{"formula": "ZrNiGe", "sg": "P63mc", "case": "(11-20)-oriented surface, 8.1 Å film", "xc": "MGGAC", "near-Fermi-level density of states (DOS, window half-width ≈ 0.2 eV) [states/eV per atom]": 0.477}
{"formula": "TmPd2Si2", "sg": "I4/mmm", "xc": "r²SCAN", "remark": "doubtful: it includes the strain energy of another functional's geometry", "ΔE_f [eV atom⁻¹]": -0.9}
{"formula": "NiZnAs", "sg": "P4/nmm", "case": "(0 0 1)-oriented surface, 11.0 Å film", "xc": "GGA-PBEsol", "near-Fermi-level density of states (DOS, window half-width ≈ 0.2 eV) [states/eV per atom]": 0.604}
{"formula": "Zr2WSi2", "sg": "P4/mbm", "xc": "r2SCAN+SOC", "ΔE_f [eV atom⁻¹]": -0.8}
{"formula": "Cu3NiAl6", "sg": "Amm2", "xc": "EAM (force field)", "remark": "doubtful: it relaxed to a cell whose proportions differ from the given one's by over 8%", "Debye temperature derived from elastic moduli [K]": 380.3}
{"formula": "GeSi5", "sg": "P-6m2", "case": "neutral silicon vacancy (V_Si) (site 2 of 5), 48-atom cell", "xc": "DD-RSH-CAM", "calculated largest spacing between adjacent energy levels near the Fermi level [eV]": 0.348, "calculated energy gap between occupied and unoccupied states [eV]": 0.348}
{"formula": "BeHgZnS3", "sg": "Imm2", "case": "(100) surface, 7.4 Å film", "xc": "PET-OMAD-S (machine-learned potential)", "specific surface energy [J m-2]": 0.4}
{"formula": "Co3NiSiGe", "sg": "Pmn21", "case": "neutral Ni-on-Co antisite (next to 5 Co, 3 Ge, 3 Ni and 2 Si), 24-atom cell, from the pure elements", "xc": "HSE", "remark": "doubtful: it includes the strain energy of another functional's geometry", "energy of formation [eV]": -0.3}
{"formula": "Ca5As4P4", "sg": "C2/m", "case": "(0 1 0)-oriented surface, 12.1 Å film", "xc": "DFT-LDA", "calculated energy band gap [eV]": 1.1}
{"formula": "Au8CdCu5Zn2", "sg": "P-1", "case": "middle pair", "xc": "PET-MAD-S 1.6 (machine-learned potential)", "pair association energy (negative favors association) [eV]": -0.141}
{"formula": "Cd3Hg2ZnTe6", "sg": "P1", "case": "neutral interstitial fluorine atom (F_i), 36-atom cell, from the pure elements", "xc": "MS1", "remark": "doubtful: it includes the strain energy of another functional's geometry", "energy of formation [eV]": -1.9}
{"formula": "Mo3SnS6Se2", "sg": "P3m1", "case": "neutral selenium on the molybdenum site (Se_Mo) (site 1 of 3), 36-atom cell, from the pure elements", "xc": "r²SCAN", "remark": "doubtful: it includes the strain energy of another functional's geometry", "energy of formation [eV]": 5.4}
{"formula": "Sc2GeSb2Te7", "sg": "P-3m1", "case": "arsenic substitutional on tellurium (As_Te) (next to 3 Sc), 1 in 21", "xc": "HSE", "calculated largest spacing between adjacent energy levels near the Fermi level [eV]": 0.681, "calculated energy gap between occupied and unoccupied states [eV]": 0.000}
{"formula": "Hf3Zn3N", "sg": "Fd-3m", "case": "yttrium substitutional on hafnium (Y_Hf), 1 in 12", "xc": "BEEF-vdW", "remark": "doubtful: it includes the strain energy of another functional's geometry", "substitution energy [eV]": 0.3}
{"formula": "Zr5Ru", "sg": "C2/m", "case": "hafnium substitutional on zirconium (Hf_Zr) (13-fold site), 1 in 30", "xc": "rev-vdW-DF2", "near-Fermi-level density of states (DOS, window half-width ≈ 0.4 eV) [states/eV per atom]": 1.158}
{"formula": "CaSc4Ga5", "sg": "P4/mmm", "case": "(1 1 0)-oriented surface, 7.1 Å film", "xc": "r²SCAN", "average nearest-neighbor distance ⟨d_NN⟩ [Å]": 2.889, "film thickness t from the outermost nuclear positions [Å]": 5.609, "minimum interatomic distance [Å]": 2.818}
{"formula": "CuCdAlS3", "sg": "Cm", "xc": "HISS", "calculated energy band gap [eV]": 2.5}
{"formula": "Mg2Ir5B2As", "sg": "P4/mbm", "case": "neutral As-on-Mg antisite, 40-atom cell", "xc": "HSE", "near-Fermi-level density of states (DOS, window half-width ≈ 0.4 eV) [states/eV per atom]": 0.209}
{"formula": "CaRuCuSi2", "case": "(100) surface slab, about 8 Å thick, with Mg for the outermost Ca", "xc": "GGA-PBEsol", "near-Fermi-level density of states (DOS, window half-width ≈ 0.2 eV) [states/eV per atom]": 0.637}
{"formula": "MgAu6Zn5", "sg": "C2/m", "xc": "HSE", "near-Fermi-level density of states (DOS, window half-width ≈ 0.4 eV) [states/eV per atom]": 0.206}
{"formula": "hexalithium uranate", "sg": "R-3m", "case": "(10-11)-oriented surface, 15.5 Å film", "xc": "MACE-MPA-0 (machine-learned potential)", "specific surface energy [J m-2]": 0.5}
{"formula": "SnSi5C2Ge4", "sg": "P3m1", "case": "neutral germanium vacancy (V_Ge) (site 3 of 4), 36-atom cell, from the pure elements", "xc": "PET-OMAD-S (machine-learned potential)", "energy of formation [eV]": 1.8}
{"formula": "AuCoO2", "sg": "R-3m", "case": "(11-20)-oriented surface, 7.2 Å film", "xc": "r²SCAN", "average nearest-neighbor distance ⟨d_NN⟩ [Å]": 1.922, "film thickness t from the outermost nuclear positions [Å]": 5.772, "minimum interatomic distance [Å]": 1.841}
{"formula": "TiTaNbIr", "sg": "F-43m", "case": "neutral niobium on the tantalum site (Nb_Ta), 32-atom cell, from the pure elements", "xc": "r2SCAN+SOC", "energy of formation [eV]": 0.1}